DFT results

Y5C (space group I4/m)
functional: DFT (r2SCAN)
largest local moment: 0.21 μB
magnetization: 0.00 T
magnitude of the spin polarisation P at the Fermi energy: 0.00 %
ferromagnetic stabilization energy relative to the lowest competing magnetic order: -22 meV per magnetic atom

LiCuIn2Te4 (space group I-4)
functional: DFT (r2SCAN)
ε_elec from r2SCAN: 8.72

SrLaMo (space group I4/mmm)
functional: DFT (r2SCAN)
D_calc: 4.88 g/cm3
E_compound − E_competing phases: 100 meV atom⁻¹
cohesive energy (E_coh): 3.69 eV per atom
electronic density of states at the Fermi level N(E_F): 0.84 per eV per atom

Sr2Ge3 (space group P-1)
functional: DFT (r2SCAN)
D_calc: 4.60 g/cm3
cohesive energy (E_coh): 3.65 eV per atom
electronic density of states at the Fermi level N(E_F): 0.328 per eV per atom

Hf4Fe4Ge3Si4 (space group I4/mmm)
functional: DFT (r2SCAN)
calculated bandgap energy: 0.00 eV

Ca(BrO3)2 (space group Fdd2), (100) surface
functional: DFT (r2SCAN)
E_surf: 0.31 J m-2

Cu2NiN2F4 (space group P2/m)
functional: r2SCAN+rVV10
shear modulus: 17 GPa
tensile modulus: 45 GPa

Ag4O(NO3)2 (space group P-4n2)
functional: hybrid DFT (HSE06)
volume per atom: 17.3 Å3/atom

Ru2O5 (space group C2/c)
functional: r2SCAN+U
volume per atom: 10.7 Å3/atom

CsAg(NO3)F (space group P-6m2)
functional: DFT (r2SCAN)
E_form: -1.05 eV per atom

RbKLiAlF6 (space group Pnma)
functional: DFT (r2SCAN)
B_0: 48 GPa

In2Al (space group P-3)
functional: DFT (r2SCAN)
D_calc: 6.19 g/cm3
cohesive energy (E_coh): 2.76 eV per atom
electronic density of states at the Fermi level N(E_F): 0.43 per eV per atom

Tm5ZrMnCo9Si2 (space group P3m1), double counting: fixed, bands: pbesol, kelvin: 600
functional: PBEsol+DMFT at 600 K with a fixed double counting, paramagnetic
remark: 4f levels left out; 4f moments left out
DMFT gap in the paramagnetic phase: 0.0 eV
correlation-induced mass enhancement calculated with DMFT: 1.69
Sommerfeld parameter γ per f.u. in dynamical mean-field theory (DMFT): 77.9 mJ/(mol K²)
long-time local moment from DMFT: 1.80 μB
equal-time local moment from DMFT: 2.64 μB

AlCr2TiN4 (space group P3m1)
functional: DFT (r2SCAN)
D_calc: 5.17 g/cm3
E_compound − E_competing phases: 31 meV atom⁻¹
cohesive energy (E_coh): 5.59 eV per atom
electronic density of states at the Fermi level N(E_F): 0.15 per eV per atom

YAgTa2Te6 (space group Cm)
functional: r2SCAN+rVV10
magnetic moment per atom: 0.00 Bohr magnetons per atom

LaY4BiO10 (space group P-1), no spin
functional: r2SCAN+rVV10
E_form: -3.29 eV per atom

NiCo2SnO6 (space group R3)
functional: r2SCAN+U+rVV10
volume per atom: 9.7 Å3/atom

Cu3AsTe4 (space group Cm)
functional: r2SCAN+rVV10
shear modulus: 21 GPa
tensile modulus: 55 GPa

SnIr2O7 (space group P21/c)
functional: r2SCAN+rVV10
volume per atom: 11.4 Å3/atom

RbSc2PS2 (space group P-3m1)
functional: derived from the RPA on formation and cohesion (on r2SCAN's orbitals)
RPA heat of formation per unit mass: 4.008 kJ/g

Li4Fe3CoAs4 (space group P-42m), (001) surface
functional: DFT (r2SCAN)
work function: 2.92 eV

Ti2Mo2C3 (space group C2/m)
functional: PBEsol+DMFT at 600 K with a fixed double counting, paramagnetic
DMFT gap in the paramagnetic phase: 0.0 eV
correlation-induced mass enhancement calculated with DMFT: 1.10
Sommerfeld parameter γ per f.u. in dynamical mean-field theory (DMFT): 6.6 mJ/(mol K²)
highest DMFT-calculated instantaneous local moment along the quantization axis: 1.74 μB
largest screened local moment along one axis from paramagnetic DMFT: 0.10 μB

BaSm2Mn2Sb4 (space group I-42d)
functional: DFT (r2SCAN)
E_form: -0.78 eV per atom

Sc2IrO6 (space group P-31m)
functional: DFT (r2SCAN)
D_calc: 6.23 g/cm3
E_compound − E_competing phases: 142 meV atom⁻¹
cohesive energy (E_coh): 5.90 eV per atom

BaLaFeMoO6 (space group Amm2)
functional: r2SCAN+U
largest local moment: 3.96 μB
magnetization: 0.00 T
ferromagnetic stabilization energy relative to the lowest competing magnetic order: -129 meV per magnetic atom

cotunnite-type TiO2 (space group Pnma)
functional: DFT (r2SCAN)
B_0: 170 GPa
experimental value: TiO2 (rutile, P42/mnm): bulk modulus = 222 GPa (298 K)

indium antimonide-IV (space group Cmcm)
functional: r2SCAN+rVV10
D_calc: 7.03 g/cm3
E_compound − E_competing phases: 136 meV atom⁻¹
cohesive energy (E_coh): 2.79 eV per atom
electronic density of states at the Fermi level N(E_F): 0.32 per eV per atom
experimental value: InSb (phase not stated): density = 5.79 g/cm³ (single crystal, 4 K); InSb (zincblende, F-43m): cohesive energy = 128 kcal/mol

Sb2F7 (space group P21/m)
functional: r2SCAN+rVV10
D_calc: 4.70 g/cm3
E_compound − E_competing phases: -11 meV atom⁻¹
cohesive energy (E_coh): 3.83 eV per atom

copper titanate (space group Cc)
functional: r2SCAN+U
largest local moment: 0.70 μB
magnetization: 0.00 T
ferromagnetic stabilization energy relative to the lowest competing magnetic order: -3 meV per magnetic atom

MnCu7Al2Si2 (space group P2/c)
functional: DFT (r2SCAN)
E_form: 0.03 eV per atom

V3O4 (space group I41md), transition: Néel
functional: HSE06 fit to orders, Monte Carlo
Néel temperature from HSE06 energy mapping: 366 K

Cd4TlAs3 (space group R-3m)
functional: DFT (r2SCAN)
B_0: 41 GPa